Simulation summary

Crystal; Symmetry; System; Method; Density of states within about 0.4 eV of the Fermi energy [states/eV per atom]
Sn6Ge3Si; Cm; neutral Sn vacancy (site 3 of 6), 30-atom cell; DFT-PBEsol; 0.283